First-principles data

- N vacancy near the interface of SiO2 on Si3N4 (model 2), 4.9 Å from interface 2 in a-Si3N4, coordinated by 3 Si: TASK (remark: one site in one model; the same calculation in HSE06 missed its lab check) (+1/-1) charge transition level above the VBM of amorphous Si3N4 1.98 eV